First-principles data

Q: What does r²SCAN-L give for Mo3 Nb1 S3 Se5 (space group Cm, #8)?
A: The density of states within about 0.4 eV of the Fermi energy is 0.343 states/eV per atom.

Q: What does hybrid DFT (HSE06) give for Ni substituting for Ir in Ir1 Rh7 (space group Fm-3m, #225) (substitution level 1/4)?
A: The density of states within about 0.4 eV of the Fermi energy is 0.893 states/eV per atom.